Simulation summary

* cubic K3OI(110) covered by hexagonal CdS(11-20): r²SCAN+rVV10 with HSE06 band edges valence band discontinuity ΔE_v (positive if higher in CdS) -1.80 eV, conduction band discontinuity ΔE_c (positive if higher in CdS) -1.96 eV
* cubic CuI(110) covered by cubic GaSb(110): r²SCAN+rVV10 with HSE06 band edges (remark: not checked against measurements) valence band discontinuity ΔE_v (positive if higher in GaSb) 0.97 eV, conduction band discontinuity ΔE_c (positive if higher in GaSb) -0.97 eV
* Ga2AsSb(110) covered by ErGa2: r²SCAN with HSE06 band edges (remark: this method failed its lab check; 4f levels left out) n-type Schottky barrier 0.07 eV, p-type Schottky barrier 0.34 eV
* hexagonal Si3N4(10-10)/cubic Ge(110) junction: r²SCAN+rVV10 work of separation (WoS) 2.12 J/m², smallest cross-interface atomic separation 1.90 Å, interface dipole Δ 1.47 eV
* trigonal SnSe2(0001)/orthorhombic BaAu2P4(011) junction: r²SCAN+rVV10 work of separation (WoS) 0.61 J/m², smallest cross-interface atomic separation 2.31 Å, interface dipole Δ 0.38 eV
* interface of InxGa1−xP (x = 0.75) with InxAl1−xP (x = 0.75), strained to GaAs (001): HSE06 with spin–orbit coupling conduction band discontinuity ΔE_c (positive if higher in In0.75Al0.25P) 0.263 eV, valence band discontinuity ΔE_v (positive if higher in In0.75Ga0.25P) 0.124 eV, calculated band gap of In0.75Ga0.25P 1.615 eV, calculated band gap of In0.75Al0.25P 2.002 eV
* tetragonal TaP(103)/rhombohedral NaInSe2(10-14) junction: r²SCAN+rVV10 smallest cross-interface atomic separation 2.36 Å, interface dipole Δ 1.08 eV
* crystalline Nb3HfC4 on amorphous Al2O3 with 4.5 O/nm² between them: r2SCAN meta-GGA (remark: a learned potential made the glass) separated-electrode WF 4.805 eV
* Pm-3n Cr3Si(100) on Fm-3m VN(100): r²SCAN+rVV10 work of separation (WoS) 2.88 J/m², smallest cross-interface atomic separation 1.94 Å, Φ(Cr3Si) − Φ(VN) 0.39 eV
* tetragonal MnIr(112)/monoclinic InTaO4(110) junction: r²SCAN+rVV10 smallest cross-interface atomic separation 1.94 Å, interface dipole Δ -0.06 eV
* AgMg(110) in contact with CaF2(111): r²SCAN+rVV10 equilibrium interfacial distance d_0 2.09 Å
* interface of SrxPb1−xTiO3 (x = 0.5) with KNbxSb1−xO3 (x = 0.75), strained to SrTiO3 (001): a dielectric-dependent hybrid with spin–orbit coupling (remark: this method failed a lab check: barrier for electrons) conduction band discontinuity ΔE_c (positive if higher in KNb0.75Sb0.25O3) -0.627 eV
* K(110) in contact with SrO-terminated SrTiO3(001): r²SCAN+rVV10 equilibrium interfacial distance d_0 2.67 Å
* TiN(001) in contact with corundum-structured In2O3(0001): r²SCAN+rVV10 (remark: this method failed a lab check: a work of adhesion's change between two substrates) interfacial cleavage energy 1.31 J/m², work of adhesion W_ad (at most 2γ_metal) 1.31 J/m², contact angle (CA) 105 degrees
* cubic Li(110)/orthorhombic Zn2SnO4(010) [spinel (110)]: r²SCAN+rVV10 with HSE06 band edges (remark: this method failed a lab check: a barrier's change between two metals on one substrate) n-type Schottky barrier -0.20 eV, p-type Schottky barrier 3.02 eV
* I-42d ZnSnP2(110) on I-42d CuInSe2(110): r²SCAN+rVV10 (remark: not checked against measurements) valence band discontinuity ΔE_v (positive if higher in ZnSnP2) -0.35 eV, conduction band discontinuity ΔE_c (positive if higher in ZnSnP2) 0.92 eV
* hexagonal Ti(0001)/cubic ZrO2(110) junction: r²SCAN+rVV10 smallest cross-interface atomic separation 1.98 Å, interface dipole Δ 2.74 eV
* Ca2N on c-BN(001): r²SCAN with HSE06 band edges (remark: this method failed its lab check) n-type Schottky barrier 2.38 eV, p-type Schottky barrier 3.40 eV
* cubic MgSe(100)/orthorhombic AlO2H(100) junction: r²SCAN+rVV10 work of separation (WoS) 0.33 J/m², smallest cross-interface atomic separation 2.21 Å, interface dipole Δ 0.32 eV
* cubic HfC(100)/cubic BeS(100) junction: r²SCAN+rVV10 (remark: this method failed a lab check: work of separation) work of separation (WoS) 1.35 J/m²
* Fd-3m Si(110) on P-3m1 HfS2(0001): r²SCAN+rVV10 work of separation (WoS) 0.36 J/m², smallest cross-interface atomic separation 2.22 Å, interface dipole Δ -0.47 eV
* AlGaN2(10-10) covered by Ti2In5: r²SCAN with HSE06 band edges (remark: this method failed its lab check) n-type Schottky barrier 1.46 eV, p-type Schottky barrier 2.72 eV
* Pb(001) in contact with NbSi2(11−21): r²SCAN+rVV10 interfacial cleavage energy 1.38 J/m², work of adhesion W_ad (at most 2γ_metal) 0.93 J/m², contact angle (CA) 0 degrees, equilibrium interfacial distance d_0 2.25 Å
* GaSb(110) covered by HfNi2Si2: r2SCAN meta-GGA interfacial energy 1.20 J/m²
* P-4m2 CdZnTe2(001) [zincblende (100)] on Pca21 PtGeSe(010): r²SCAN+rVV10 with HSE06 band edges valence band discontinuity ΔE_v (positive if higher in CdZnTe2) 0.12 eV, conduction band discontinuity ΔE_c (positive if higher in CdZnTe2) 0.75 eV
* tetragonal Ba2Nb5O9(001)/tetragonal Ba4Sb2O(001) junction: r²SCAN+rVV10 (remark: this method failed a lab check: work of separation) work of separation (WoS) 0.91 J/m²
* cubic AcH2(110)/orthorhombic MgTe2O5(001) junction: r²SCAN+rVV10 smallest cross-interface atomic separation 0.97 Å, interface dipole Δ -1.63 eV
* I4/mmm MoSi2(001) on P63/mmc Er(0001): r²SCAN+rVV10 work of separation (WoS) 4.25 J/m², smallest cross-interface atomic separation 2.77 Å, Φ(MoSi2) − Φ(Er) 1.26 eV
* interface of BaxCa1−xTiO3 (x = 0.5) with SrHfxGe1−xO3 (x = 0.25), strained to Ba0.5Ca0.5TiO3 (001): a dielectric-dependent hybrid with spin–orbit coupling (remark: this method failed a lab check: barrier for electrons) conduction band discontinuity ΔE_c (positive if higher in SrHf0.25Ge0.75O3) 0.917 eV
* monolayer HfS2 on ZrC(100): r²SCAN+rVV10 with HSE06 band edges (remark: this method failed a lab check: a barrier's change between two contacts, against spectra) n-type Schottky barrier 0.235 eV, p-type Schottky barrier 1.818 eV
* GaP(110) covered by Mo3Ge: r²SCAN with HSE06 band edges (remark: this method failed its lab check) n-type Schottky barrier 1.15 eV, p-type Schottky barrier 1.08 eV
* rhombohedral SrSn2As2(0001)/hexagonal Si3N4(10-10) junction: r²SCAN+rVV10 (remark: this method failed a lab check: work of separation) work of separation (WoS) 1.32 J/m²